We ran DFT-r2SCAN on Mg2PdCuGe2 (Ibam) and found that its germanium electric field gradient (Vzz) is -4.00 ×10²¹ V/m², its quadrupole asymmetry parameter for germanium is 0.31, its modulus of the germanium nuclear quadrupole coupling e²Qq/h is 19.0 MHz and its highest NQR transition frequency for Ge is 3.14 MHz.
When Au₅Zn₂ (Ibam) is calculated with DFT-r2SCAN, the zinc electric field gradient (Vzz) is 2.55 ×10²¹ V/m², the quadrupole asymmetry parameter for zinc is 0.85, the modulus of the zinc nuclear quadrupole coupling e²Qq/h is 7.51 MHz and the highest NQR transition frequency for Zn is 2.03 MHz.
When AcNiReO₆ (P312) is calculated with r²SCAN+U, the rhenium electric field gradient (Vzz) is 0.50 ×10²¹ V/m², the quadrupole asymmetry parameter for rhenium is 0.00, the modulus of the rhenium nuclear quadrupole coupling e²Qq/h is 23.5 MHz, the highest NQR transition frequency for Re is 7.05 MHz, the oxygen electric field gradient (Vzz) is 2.11 ×10²¹ V/m² and the quadrupole asymmetry parameter for oxygen is 0.25.
When Rb₂RuO₂F₄ (C2/m) is calculated with DFT-r2SCAN, the rubidium electric field gradient (Vzz) is -1.32 ×10²¹ V/m², the quadrupole asymmetry parameter for rubidium is 0.37, the modulus of the rubidium nuclear quadrupole coupling e²Qq/h is 4.27 MHz, the highest NQR transition frequency for Rb is 2.18 MHz, the ruthenium electric field gradient (Vzz) is -13.4 ×10²¹ V/m² and the quadrupole asymmetry parameter for ruthenium is 0.07.
When C8H7NO6 (P21/m) is calculated with r²SCAN+rVV10, the nitrogen electric field gradient (Vzz) is 1.98 ×10²¹ V/m², the quadrupole asymmetry parameter for nitrogen is 0.70, the modulus of the nitrogen nuclear quadrupole coupling e²Qq/h is 0.978 MHz and the highest NQR transition frequency for N is 0.905 MHz.
We ran DFT-r2SCAN on ZrFeAl₅ (P4/mmm) and found that its zirconium electric field gradient (Vzz) is -3.26 ×10²¹ V/m², its quadrupole asymmetry parameter for zirconium is 0.00, its modulus of the zirconium nuclear quadrupole coupling e²Qq/h is 13.9 MHz, its highest NQR transition frequency for Zr is 4.16 MHz, its iron electric field gradient (Vzz) is 2.26 ×10²¹ V/m² and its quadrupole asymmetry parameter for iron is 0.00.
We ran DFT-r2SCAN on Er₃NiAl₃Ge₂ (P-62m) and found that its nickel electric field gradient (Vzz) is 1.55 ×10²¹ V/m², its quadrupole asymmetry parameter for nickel is 0.00, its modulus of the nickel nuclear quadrupole coupling e²Qq/h is 6.06 MHz, its highest NQR transition frequency for Ni is 3.03 MHz, its aluminum electric field gradient (Vzz) is -1.69 ×10²¹ V/m² and its quadrupole asymmetry parameter for aluminum is 0.23.
When Na₂SnSi₂O₇ (P-1) is calculated with DFT-r2SCAN, the tin electric field gradient (Vzz) is -2.17 ×10²¹ V/m² and the quadrupole asymmetry parameter for tin is 0.53.
We ran r²SCAN+rVV10 on Na5NbS4Cl2 (Amm2) and found that its niobium electric field gradient (Vzz) is -2.97 ×10²¹ V/m², its quadrupole asymmetry parameter for niobium is 0.02, its modulus of the niobium nuclear quadrupole coupling e²Qq/h is 23.0 MHz, its highest NQR transition frequency for Nb is 3.83 MHz, its chlorine electric field gradient (Vzz) is 1.68 ×10²¹ V/m² and its quadrupole asymmetry parameter for chlorine is 0.57.
When HfZrTiPd₄As₄ (Pm) is calculated with DFT-r2SCAN, the hafnium electric field gradient (Vzz) is -9.07 ×10²¹ V/m², the quadrupole asymmetry parameter for hafnium is 0.09, the modulus of the hafnium nuclear quadrupole coupling e²Qq/h is 739 MHz, the highest NQR transition frequency for Hf is 158 MHz, the zirconium electric field gradient (Vzz) is 4.32 ×10²¹ V/m² and the quadrupole asymmetry parameter for zirconium is 0.79.
We ran DFT-r2SCAN on Pd₅Au₂Zn₂ (C2/m) and found that its zinc electric field gradient (Vzz) is -1.33 ×10²¹ V/m², its quadrupole asymmetry parameter for zinc is 0.75, its modulus of the zinc nuclear quadrupole coupling e²Qq/h is 3.91 MHz and its highest NQR transition frequency for Zn is 1.08 MHz.
When Y5Sc4Pd4 (I4/m) is calculated with DFT-r2SCAN, the scandium electric field gradient (Vzz) is 1.96 ×10²¹ V/m², the quadrupole asymmetry parameter for scandium is 0.08, the modulus of the scandium nuclear quadrupole coupling e²Qq/h is 10.4 MHz, the highest NQR transition frequency for Sc is 2.23 MHz, the palladium electric field gradient (Vzz) is -9.87 ×10²¹ V/m² and the quadrupole asymmetry parameter for palladium is 0.94.
When MgPd₂Au₂ (C2/m) is calculated with DFT-r2SCAN, the magnesium electric field gradient (Vzz) is 0.14 ×10²¹ V/m², the quadrupole asymmetry parameter for magnesium is 0.97, the modulus of the magnesium nuclear quadrupole coupling e²Qq/h is 0.682 MHz and the highest NQR transition frequency for Mg is 0.181 MHz.
When SrRh2 (Fd-3m) is calculated with DFT-r2SCAN, the strontium electric field gradient (Vzz) is 0.00 ×10²¹ V/m², the rhodium electric field gradient (Vzz) is -2.09 ×10²¹ V/m² and the quadrupole asymmetry parameter for rhodium is 0.00.
When Li₂Ta₄O₁₁ (R-3c) is calculated with DFT-r2SCAN, the lithium electric field gradient (Vzz) is 0.075 ×10²¹ V/m², the quadrupole asymmetry parameter for lithium is 0.00, the modulus of the lithium nuclear quadrupole coupling e²Qq/h is 0.073 MHz and the highest NQR transition frequency for Li is 0.036 MHz.
We ran DFT-r2SCAN on K₂Cr₂NpS₆ (C2/m) and found that its potassium electric field gradient (Vzz) is -2.78 ×10²¹ V/m², its quadrupole asymmetry parameter for potassium is 0.13, its modulus of the potassium nuclear quadrupole coupling e²Qq/h is 4.05 MHz, its highest NQR transition frequency for K is 2.03 MHz, its chromium electric field gradient (Vzz) is -0.60 ×10²¹ V/m² and its quadrupole asymmetry parameter for chromium is 0.05.